r2SCAN on r2SCAN+rVV10 geometries predicts that a surface Si atom (bonded to 4 Ni and Si, and to Si of the adsorbate; 0.1 Å above the adsorbate-free surface's top heavy atom) beside reacted SiMeCl3 (split into CH3Cl2Si (on Ni and Si) and Cl (on Si)) on bare NiSi(010), in the setting Pnma, whose b is the shortest axis (coverage 0.89 per nm²) (remark: the thin slab distorts; the surface is metastable, as it has a lower form; other products may be lower) has a net Bader charge of the silicon atom in the ground state of 0.40 e and an atoms-in-molecules (AIM) charge on Si with the core vacancy present and its charge counted of -0.79 e.

r2SCAN gives F on C's site next to P on C's site in 4H-SiC [P63mc] (4H polytype, charge 0, on the C site with 4 Si at 1.89 Å) a Bader partial charge q on one silicon atom lying 1.6 Å from the defect center of 1.75 e, a Bader partial charge q on one silicon atom lying 2.4 Å from the defect center of 2.68 e, a Bader partial charge q on one carbon atom lying 2.5 Å from the defect center of -2.76 e, a Si QTAIM charge (single atom, 2.5 Å from the defect centre, lower-valued of 2 site types there) of 1.85 e, a net Bader charge of one silicon atom located 2.5 Å from the center of the defect, for the higher-valued of 2 kinds of site there of 2.87 e and a Bader partial charge q on one carbon atom lying 2.7 Å from the defect center of -2.65 e.